DFT results

Within HSE06 hybrid DFT, Si4GeSn3 in R3m (-1% biaxial strain in the (0001) plane) is found to have a volume of 25 Å³ per atom.